Simulation summary

formula	symmetry	system	functional	result
Nb4Ti3Mo2	#164	at the lattice parameters of Nb4W3Mo2	HISS+SOC	calculated energy band gap 0.00 eV
Ti4TaWAl6	#12	-	HSE	bulk modulus 142 GPa